Calculated properties

VRh in Pmma / GGA-PBEsol / E_form -0.35 eV/atom
ordered Si0.5Ge0.5 in R3, P = 7.5 GPa / HSE / density of electronic states g(E) within roughly 0.2 eV on either side of the Fermi level 0.060 states/eV per atom